Relaxed structures from a DFT study of a Si dangling bond (backed by three Si) near the interface of HfSiO4 on Si(001)

They can include metastable forms and reference structures, such as a clean host or a free molecule. Learned potentials proposed many of the starting structures, and made any amorphous part.

A reaction's end (ClH4Hf19O88Si123, net moment 1 μB), relaxed in r2SCAN:
235
Lattice="10.8885 0 0 0 10.8885 0 -1.2979 0.0441 32.6726" pbc="T T T"
O 9.262 1.46 0.146
O 1.189 3.932 0.101
O 3.582 6.812 0.094
Si 4.811 5.764 0.447
Si 5.615 10.214 0.421
Si 0.254 5.24 0.463
Si 8.104 2.516 0.627
H 10.12 8.551 0.606
Si 10.389 0.399 0.673
Si 2.536 7.93 0.725
Si 7.366 8.569 0.734
Si 2.276 2.878 0.755
Si 6.491 1.21 1.734
Si 9.32 4.197 1.735
Si 9.372 9.387 1.667
Si 3.853 4.129 1.906
Si 6.385 6.831 1.904
Si 3.835 9.525 1.856
Si 1.053 1.423 2.075
Si 1.105 6.729 2.083
Si 5.205 2.659 3.149
Si 7.888 5.472 3.128
Si 2.465 10.874 3.245
Si 7.857 10.888 3.248
Si 10.57 2.852 3.295
Si 5.077 8.151 3.33
Si 10.583 8.153 3.302
Si 2.512 5.412 3.384
Si 6.566 4.057 4.514
Si 3.815 1.371 4.582
Si 9.227 1.394 4.583
Si 9.189 6.8 4.604
Si 1.097 9.518 4.612
Si 6.514 9.516 4.617
Si 1.082 4.095 4.691
Si 3.798 6.807 4.731
Si 10.614 0.026 5.931
Si 5.159 0.014 5.963
Si 2.447 2.7 5.986
Si 7.882 2.736 5.958
Si 5.219 5.412 5.953
Si 10.582 5.472 5.983
Si 2.421 8.181 6.028
Si 7.861 8.158 5.985
Si 1.077 1.351 7.346
Si 6.521 1.377 7.314
Si 3.821 4.082 7.309
Si 9.242 4.09 7.341
Si 1.045 6.824 7.349
Si 9.25 9.545 7.293
Si 6.527 6.786 7.36
Si 3.803 9.548 7.356
Si -0.282 2.728 8.698
Si 5.172 2.737 8.676
Si 7.894 5.442 8.725
Si 2.444 5.454 8.654
Si -0.3 8.196 8.685
Si 5.156 8.166 8.707
Si 2.436 10.895 8.722
Si 7.884 10.893 8.655
Si 3.825 1.39 10.04
Si 9.216 1.36 10.036
Si 1.105 4.103 10.033
Si 6.545 9.537 10.046
Si 6.51 4.083 10.073
Si 3.77 6.806 10.054
Si 9.249 6.839 10.057
Si 1.064 9.519 10.066
Si 5.185 0.027 11.391
Si 7.849 2.693 11.425
Si 2.496 2.772 11.392
Si -0.252 5.481 11.379
Si 5.142 5.463 11.414
Si 2.419 8.158 11.438
Si 7.887 8.18 11.434
Si -0.317 10.886 11.386
Si 1.103 1.373 12.635
Si 9.245 4.11 12.667
Si 3.829 9.55 12.724
Si 3.83 4.116 12.833
Si 1.067 6.8 12.833
Si 6.492 6.825 12.774
Si 9.233 9.55 12.809
Si 6.488 1.348 12.852
Si -0.229 2.752 13.93
Si 2.44 0.037 14.007
Si 7.854 5.398 14.048
Si 5.167 8.242 14.148
Si 5.153 2.741 14.244
Si 2.469 5.472 14.209
Si -0.321 8.169 14.175
Si 7.85 10.859 14.215
Si 9.318 1.448 15.295
Si 1.051 4.036 15.419
Si 9.085 6.821 15.44
Si 1.151 9.565 15.407
Si 3.665 1.378 15.506
Si 6.601 4.074 15.579
Si 3.855 6.869 15.557
Si 6.519 9.495 15.69
Si -0.129 0.197 16.611
Si -0.5 5.301 16.589
Si 5.622 5.873 16.721
Si 8.355 2.968 16.79
Si 2.736 8.528 16.826
Si 4.896 10.793 16.827
Si 2.012 2.448 16.885
Si 7.317 7.545 16.892
O 9.361 4.199 17.253
O 0.9 1.278 17.377
O 3.848 9.643 17.529
H 9.98 10.336 17.626
O 0.323 6.182 17.676
O 5.351 0.829 18.108
O 8.189 2.038 18.089
H 5.251 5.517 18.112
O 2.067 8.213 18.286
O 2.376 2.996 18.362
O 7.618 7.547 18.505
Hf 0.568 7.177 19.313
O 3.14 0.656 19.612
Si 4.772 1.013 19.604
O -0.328 0.465 19.827
O 9.899 8.577 19.767
Hf 8.824 1.733 19.946
Hf 3.182 9.43 19.888
Hf 1.504 2.113 19.97
O 9.797 5.9 20.004
O -0.128 3.278 20.138
O 4.14 7.746 20.098
O 5.079 2.461 20.226
O 4.321 5.06 20.246
O 7.496 0.398 20.295
O 1.93 6.263 20.327
O 1.256 9.231 20.336
O 8.306 3.651 20.427
Hf 8.229 7.305 20.37
Si -0.244 9.858 20.5
O 5.188 10.55 20.469
Si 9.695 4.4 20.712
Si 3.501 6.379 20.737
Si 4.229 3.632 21.004
O 2.687 3.185 21.084
O 7.59 9.005 21.276
Si 6.609 10.378 21.44
O 7.03 6.24 21.655
O 1.377 0.967 21.869
O 3.156 9.779 22.044
O 9.319 1.684 22.089
O -0.641 9.926 22.061
O 9.928 4.739 22.289
O 3.606 6.573 22.318
O 9.283 7.375 22.349
O 4.887 3.897 22.497
O 6.903 0.591 22.647
O 5.726 9.264 22.602
Si 2.655 0.316 22.702
O 3.825 1.372 22.908
Si 8.007 1.696 23.108
Si 9.644 6.044 23.22
Hf 7.335 8.025 23.202
Hf -0.194 0.424 23.297
Hf 6.533 5.062 23.325
Hf 4.115 8.209 23.308
O 7.323 3.136 23.355
O 5.722 6.987 23.896
O 2.064 8.006 24.005
O 1.834 0.04 24.086
O 8.233 5.918 24.056
Hf 4.561 2.697 24.195
O 0.038 6.18 24.169
O 8.898 1.035 24.338
O 7.825 9.168 24.665
Si 1.329 6.833 24.871
O -0.25 10.052 24.932
O 5.664 1.318 25.012
O 3.947 9.261 25.12
O 5.611 4.395 25.166
O 2.436 5.69 25.216
O 2.999 3.134 25.323
Hf 1.724 9.454 25.701
Hf 8.855 10.365 25.779
Si 2.522 4.41 26.205
O 0.934 7.701 26.18
Si 5.899 1.106 26.575
Si 4.508 9.276 26.645
O 7.443 0.715 26.911
O -1.058 1.218 26.941
O 1.061 4.298 26.928
O 5.602 8.125 26.963
O 5.081 10.714 27.068
Hf 5.704 4.427 27.21
O 1.201 10.665 27.19
O 5.594 2.498 27.302
O 3.582 4.623 27.446
O 9.037 9.236 27.389
O 3.131 9.123 27.47
O 7.625 4.709 27.731
Si 0.207 0.806 27.803
O 1.14 2.037 28.385
Si 5.801 7.668 28.532
O 5.19 6.162 28.635
Hf 8.41 1.113 28.671
Hf 0.606 4.112 28.776
O 7.4 7.699 28.834
O 9.579 3.222 28.888
Si 8.487 8.912 28.864
O 3.559 0.869 29.029
Si 8.652 4.611 28.979
O -0.92 5.628 29.049
O -0.581 0.324 29.171
O 7.843 10.276 29.445
O 5.259 3.828 29.545
O 4.919 8.64 29.452
Si 2.328 1.713 29.553
O 1.628 5.732 29.633
Hf 3.343 9.8 29.615
Hf 3.689 5.064 29.703
O 7.178 2.089 29.783
O -1.094 8.518 29.811
O 2.42 3.321 29.889
O 1.615 8.78 29.895
O 7.734 4.567 30.326
Si 6.558 3.418 30.427
Hf 0.183 7.032 30.382
O 1.612 0.659 30.573
Hf 0.203 10.115 30.719
O 3.866 10.216 31.537
O 3.963 5.385 31.602
O -0.902 6.094 31.723
Cl 6.713 7.61 31.699
O 6.118 3.206 31.961
O 0.422 8.447 32.048
O -0.981 10.895 32.025
H 1.656 2.211 32.324

A reaction's end (ClH4Hf19O88Si123, net moment 1 μB), relaxed in HSE06:
235
Lattice="10.8885 0 0 0 10.8885 0 -1.2979 0.0441 32.6726" pbc="T T T"
O 1.197 3.898 0.149
O 3.588 6.846 0.088
O 9.247 1.44 0.176
Si 0.282 5.218 0.483
Si 4.813 5.795 0.451
Si 5.555 10.329 0.513
Si 8.113 2.522 0.644
Si 10.356 0.362 0.711
Si 2.537 7.943 0.742
Si 2.296 2.875 0.821
Si 7.305 8.803 0.883
Si 9.326 4.212 1.742
Si 6.466 1.298 1.791
Si 6.405 6.9 1.847
Si 3.837 4.191 1.945
Si 3.793 9.558 1.894
Si 9.197 9.618 1.94
Si 1.024 1.421 2.095
Si 1.091 6.752 2.079
Si 7.875 5.516 3.102
Si 5.183 2.73 3.186
Si 2.435 0.009 3.281
Si 7.833 0.07 3.304
Si 10.553 2.868 3.311
Si 5.078 8.177 3.317
Si 10.544 8.19 3.255
Si 2.486 5.46 3.415
Si 6.554 4.124 4.526
Si 3.793 1.411 4.596
Si 9.199 1.464 4.637
Si 9.169 6.838 4.587
Si 1.053 9.541 4.613
Si 6.476 9.56 4.629
Si 1.058 4.123 4.701
Si 3.784 6.859 4.74
Si 10.585 0.059 5.939
Si 5.131 0.05 5.976
Si 2.426 2.734 5.995
Si 7.858 2.807 5.986
Si 5.198 5.46 5.961
Si 10.556 5.511 5.977
Si 2.392 8.221 6.029
Si 7.84 8.197 5.975
Si 1.056 1.38 7.348
Si 6.498 1.419 7.317
Si 3.804 4.118 7.31
Si 1.024 6.856 7.346
Si 9.226 9.576 7.294
Si 9.222 4.145 7.357
Si 6.511 6.828 7.361
Si 3.771 9.588 7.36
Si 7.862 0.039 8.649
Si 2.424 5.486 8.648
Si 2.412 0.042 8.728
Si -0.302 2.763 8.694
Si 5.151 2.772 8.678
Si 7.872 5.487 8.734
Si -0.32 8.227 8.681
Si 5.134 8.203 8.7
Si 3.806 1.423 10.039
Si 9.198 1.391 10.029
Si 1.09 4.131 10.027
Si 3.753 6.837 10.045
Si 6.524 9.57 10.038
Si 6.492 4.114 10.07
Si 9.233 6.876 10.058
Si 1.044 9.548 10.063
Si -0.336 0.026 11.377
Si 5.167 0.058 11.381
Si 7.832 2.719 11.417
Si 2.477 2.801 11.388
Si -0.269 5.508 11.367
Si 5.122 5.491 11.405
Si 2.403 8.185 11.429
Si 7.868 8.213 11.425
Si 1.087 1.397 12.626
Si 9.232 4.134 12.653
Si 3.817 9.575 12.71
Si 6.471 1.373 12.841
Si 3.816 4.141 12.824
Si 1.054 6.82 12.817
Si 6.478 6.848 12.76
Si 9.215 9.578 12.798
Si -0.247 2.775 13.917
Si 2.429 0.059 13.991
Si 7.838 5.417 14.03
Si 5.155 8.264 14.128
Si 5.14 2.765 14.232
Si 2.454 5.493 14.195
Si -0.336 8.19 14.151
Si 7.829 10.88 14.203
Si 9.299 1.466 15.278
Si 1.042 4.051 15.404
Si 9.074 6.837 15.415
Si 1.14 9.577 15.38
Si 3.658 1.395 15.491
Si 3.848 6.89 15.53
Si 6.594 4.09 15.563
Si 6.507 9.504 15.674
Si -0.142 0.208 16.574
Si -0.512 5.317 16.562
Si 5.616 5.894 16.691
Si 8.348 2.983 16.783
Si 2.727 8.543 16.801
Si 4.884 10.801 16.81
Si 1.998 2.452 16.864
Si 7.315 7.556 16.873
O 9.348 4.22 17.222
O 0.89 1.28 17.33
O 3.832 9.656 17.508
H 9.975 10.353 17.598
O 0.302 6.194 17.656
O 5.347 0.819 18.1
O 8.201 2.068 18.095
H 5.233 5.536 18.078
O 2.356 2.978 18.35
O 2.068 8.216 18.261
O 7.632 7.543 18.483
Hf 0.585 7.171 19.291
O 3.153 0.651 19.616
Si 4.783 1.004 19.598
O -0.324 0.455 19.821
O 9.916 8.565 19.758
Hf 8.831 1.732 19.947
Hf 3.194 9.422 19.871
Hf 1.522 2.11 19.973
O 9.814 5.89 20.001
O 4.151 7.739 20.05
O -0.119 3.262 20.143
O 5.087 2.454 20.214
O 4.34 5.056 20.239
O 7.502 0.398 20.298
O 1.953 6.26 20.298
Hf 8.245 7.295 20.345
O 1.269 9.225 20.316
O 8.327 3.647 20.448
Si -0.23 9.849 20.487
O 5.2 10.544 20.464
Si 9.717 4.394 20.714
Si 3.52 6.383 20.708
Si 4.246 3.629 20.993
O 2.708 3.182 21.077
O 7.591 8.988 21.256
Si 6.621 10.365 21.43
O 7.056 6.234 21.65
O 1.389 0.954 21.872
O 3.17 9.762 22.039
O -0.619 9.909 22.046
O 9.329 1.66 22.099
O 9.966 4.738 22.286
O 3.628 6.602 22.284
O 9.293 7.363 22.337
O 4.909 3.882 22.483
O 5.737 9.244 22.599
Si 2.666 0.295 22.696
O 6.922 0.557 22.65
O 3.83 1.352 22.911
Si 8.021 1.661 23.116
Si 9.662 6.04 23.209
Hf 7.346 8.001 23.177
Hf -0.179 0.394 23.295
Hf 6.56 5.04 23.31
Hf 4.134 8.196 23.325
O 7.326 3.094 23.364
O 5.739 6.959 23.88
O 8.254 5.895 24.04
O 2.089 7.98 24.016
O 1.848 10.895 24.077
Hf 4.591 2.673 24.179
O 0.044 6.187 24.17
O 8.913 0.988 24.34
O 7.856 9.113 24.657
Si 1.344 6.811 24.875
O -0.229 10.017 24.928
O 5.676 1.292 25.012
O 5.634 4.379 25.152
O 2.436 5.655 25.208
O 3.954 9.204 25.185
O 3.036 3.116 25.31
Hf 1.743 9.428 25.703
Hf 8.872 10.303 25.777
Si 2.545 4.379 26.194
O 0.966 7.676 26.187
Si 5.915 1.082 26.57
Si 4.509 9.269 26.712
O 7.447 0.643 26.904
O 1.096 4.241 26.924
O -1.05 1.153 26.951
O 5.631 8.16 27.067
O 5.05 10.733 27.084
Hf 5.718 4.413 27.189
O 1.229 10.658 27.167
O 5.653 2.487 27.287
O 3.609 4.603 27.431
O 9.025 9.178 27.398
O 3.155 9.103 27.558
O 7.646 4.696 27.7
Si 0.226 0.764 27.81
O 1.141 1.996 28.412
Si 5.812 7.643 28.617
Hf 8.428 1.042 28.655
O 5.203 6.133 28.651
O 9.595 3.169 28.838
Hf 0.628 4.078 28.768
Si 8.69 4.553 28.913
O 7.409 7.658 28.924
Si 8.508 8.86 28.885
O -0.9 5.571 29.037
O 3.531 0.823 29.116
O -0.565 0.264 29.167
O 5.273 3.794 29.54
O 7.87 10.225 29.461
Si 2.302 1.68 29.61
O 1.651 5.709 29.608
O 4.943 8.563 29.6
Hf 3.695 5.032 29.713
Hf 3.381 9.761 29.716
O 7.187 2.024 29.756
O -1.063 8.471 29.814
O 2.417 3.297 29.892
O 1.634 8.781 29.963
O 7.768 4.475 30.276
Si 6.556 3.331 30.402
Hf 0.232 7.014 30.403
O 1.547 0.689 30.649
Hf 0.187 10.1 30.765
H 7.517 5.738 31.145
O 3.93 5.372 31.606
O 3.833 10.271 31.619
O -0.816 6.025 31.717
O 6.154 3.178 31.943
Cl 7.088 6.714 31.941
O 0.394 8.426 32.068
O -1.048 10.799 32.066
H 1.71 2.216 32.406

A reaction's end (ClH4Hf19O88Si123, net moment 1 μB), relaxed in HSE06:
235
Lattice="10.8885 0 0 0 10.8885 0 -1.2979 0.0441 32.6726" pbc="T T T"
O 3.658 6.878 0.132
O 9.223 1.412 0.206
Si 0.282 5.382 0.19
O 0.763 3.829 0.325
Si 4.805 5.75 0.439
Si 5.595 10.191 0.474
Si 10.317 0.318 0.726
Si 8.092 2.497 0.662
Si 2.532 7.93 0.705
Si 2.045 2.904 0.78
Si 7.388 8.584 0.819
Si 6.427 1.226 1.738
Si 3.728 4.13 1.853
Si 6.379 6.794 1.908
Si 3.8 9.502 1.888
Si 1.003 6.722 1.985
Si 9.148 9.577 1.971
Si 0.982 1.351 2.126
Si 9.128 3.985 2.122
Si 5.094 2.664 3.119
Si 10.507 8.137 3.246
Si 7.781 0.037 3.31
Si 2.404 5.422 3.337
Si 7.764 5.452 3.268
Si 5.048 8.119 3.333
Si 2.427 10.837 3.279
Si 10.544 2.725 3.459
Si 3.756 1.366 4.596
Si 6.422 4.027 4.573
Si 9.145 6.802 4.625
Si 1.023 9.478 4.606
Si 6.442 9.513 4.643
Si 9.142 1.349 4.714
Si 1.044 4.093 4.721
Si 3.717 6.786 4.709
Si 2.402 2.694 6.009
Si 7.793 2.739 6.005
Si 5.102 5.398 5.986
Si 10.527 5.464 6
Si 2.358 8.161 6.024
Si 7.809 8.158 5.998
Si 10.553 10.85 5.979
Si 5.092 10.894 5.982
Si 1.02 1.331 7.349
Si 6.454 1.358 7.346
Si 9.193 9.507 7.341
Si 3.751 4.064 7.357
Si 9.176 4.092 7.357
Si 0.996 6.807 7.363
Si 6.46 6.775 7.353
Si 3.734 9.537 7.357
Si -0.34 2.716 8.695
Si 5.119 2.723 8.703
Si 2.381 5.442 8.68
Si 7.831 5.442 8.731
Si -0.345 8.168 8.71
Si 5.101 8.159 8.702
Si 2.381 10.886 8.729
Si 7.832 10.879 8.674
Si 9.169 1.351 10.041
Si 1.046 4.085 10.042
Si 3.771 1.375 10.052
Si 6.464 4.073 10.082
Si 3.725 6.798 10.056
Si 9.197 6.821 10.07
Si 1.018 9.508 10.073
Si 6.491 9.522 10.051
Si 5.141 0.018 11.392
Si 7.809 2.685 11.427
Si 2.447 2.764 11.397
Si -0.303 5.463 11.384
Si 5.1 5.457 11.413
Si 2.38 8.151 11.438
Si 7.843 8.172 11.435
Si -0.359 10.88 11.385
Si 1.062 1.363 12.637
Si 9.204 4.095 12.672
Si 3.793 9.539 12.721
Si 6.449 1.339 12.846
Si 3.793 4.109 12.827
Si 1.03 6.787 12.821
Si 6.456 6.812 12.77
Si 9.193 9.544 12.802
Si -0.266 2.744 13.93
Si 2.411 0.031 13.998
Si 7.82 5.389 14.044
Si 5.139 8.234 14.135
Si 5.126 2.741 14.234
Si 2.439 5.469 14.198
Si -0.352 8.163 14.154
Si 7.814 10.853 14.205
Si 9.278 1.439 15.289
Si 1.027 4.031 15.405
Si 9.061 6.815 15.42
Si 1.123 9.551 15.384
Si 3.645 1.374 15.487
Si 3.835 6.866 15.538
Si 6.576 4.068 15.574
Si 6.494 9.48 15.672
Si -0.155 0.185 16.579
Si -0.517 5.305 16.571
Si 5.605 5.877 16.702
Si 8.337 2.97 16.788
Si 2.723 8.532 16.801
Si 4.882 10.79 16.804
Si 1.99 2.433 16.855
Si 7.307 7.54 16.879
O 9.34 4.207 17.223
O 0.885 1.261 17.314
O 3.827 9.651 17.503
H 9.972 10.337 17.616
O 0.302 6.184 17.659
O 5.359 0.811 18.086
O 8.199 2.064 18.103
H 5.223 5.52 18.089
O 2.354 2.967 18.336
O 2.07 8.212 18.262
O 7.64 7.545 18.484
Hf 0.599 7.171 19.291
O 3.178 0.663 19.613
Si 4.809 1.014 19.588
O -0.296 0.47 19.822
O 9.942 8.579 19.756
Hf 8.859 1.746 19.948
Hf 3.211 9.436 19.868
Hf 1.549 2.127 19.984
O 9.833 5.902 20.005
O 4.169 7.754 20.039
O -0.092 3.28 20.147
O 5.116 2.471 20.186
O 4.365 5.076 20.22
O 7.533 0.413 20.299
O 1.973 6.268 20.298
Hf 8.27 7.315 20.345
O 1.293 9.237 20.32
O 8.353 3.66 20.452
Si -0.203 9.863 20.489
O 5.231 10.561 20.46
Si 9.741 4.408 20.721
Si 3.542 6.397 20.701
Si 4.285 3.649 20.973
O 2.747 3.203 21.068
O 7.631 9.01 21.258
Si 6.651 10.382 21.43
O 7.091 6.258 21.645
O 1.431 0.975 21.869
O 3.201 9.778 22.032
O -0.587 9.933 22.049
O 9.36 1.684 22.093
O 9.997 4.756 22.291
O 3.66 6.617 22.275
O 9.334 7.384 22.336
O 4.961 3.908 22.455
O 5.776 9.265 22.59
Si 2.709 0.316 22.693
O 6.957 0.575 22.651
O 3.886 1.361 22.891
Si 8.055 1.682 23.112
Si 9.707 6.064 23.212
Hf 7.392 8.03 23.183
Hf -0.14 0.424 23.292
Hf 6.6 5.07 23.303
Hf 4.171 8.218 23.311
O 7.341 3.107 23.361
O 5.779 6.985 23.873
O 8.295 5.921 24.038
O 2.136 8.009 24.023
O 1.888 0.041 24.074
Hf 4.672 2.683 24.144
O 0.097 6.209 24.166
O 8.956 1.027 24.337
O 7.901 9.153 24.653
Si 1.394 6.835 24.879
O -0.186 10.057 24.924
O 5.73 1.312 25.022
O 5.693 4.401 25.137
O 4.005 9.284 25.131
O 2.504 5.693 25.207
O 3.113 3.142 25.255
Hf 1.78 9.465 25.702
Hf 8.915 10.348 25.777
Si 2.627 4.39 26.161
O 1.005 7.704 26.186
Si 5.973 1.114 26.579
Si 4.559 9.319 26.656
O 7.501 0.67 26.907
O 1.166 4.229 26.86
O -1.007 1.215 26.953
O 5.675 8.193 26.974
O 5.097 10.769 27.093
Hf 5.808 4.446 27.172
O 1.246 10.683 27.18
O 5.753 2.516 27.312
O 3.688 4.581 27.405
O 9.107 9.218 27.381
O 3.19 9.149 27.482
O 7.727 4.769 27.66
Si 0.262 0.815 27.815
O 1.192 2.039 28.411
Si 5.865 7.685 28.525
O 5.265 6.173 28.579
Hf 8.468 1.133 28.661
Hf 0.702 4.143 28.709
O 9.673 3.282 28.82
O 7.457 7.721 28.849
Si 8.765 4.674 28.893
O -0.801 5.686 28.931
Si 8.554 8.927 28.859
O 3.582 0.891 29.117
O -0.534 0.348 29.185
O 1.808 5.798 29.397
O 7.905 10.295 29.418
O 4.973 8.618 29.474
Si 2.341 1.734 29.615
O 5.392 3.862 29.562
Hf 3.429 9.818 29.641
Hf 3.787 5.053 29.673
O 7.319 2.134 29.836
O -1.03 8.543 29.805
O 1.668 8.858 29.85
O 2.465 3.353 29.89
O 7.862 4.64 30.25
Hf 0.417 7.121 30.168
Si 6.705 3.483 30.438
O 1.604 0.725 30.654
Hf 0.209 10.154 30.774
O 3.958 5.399 31.586
O -0.196 5.935 31.552
O 3.879 10.188 31.578
Cl 6.92 7.839 31.767
O 6.291 3.322 31.988
O 0.503 8.475 31.993
O -1.051 10.79 32.087
H 1.325 2.339 32.239
H 8.424 5.478 32.596
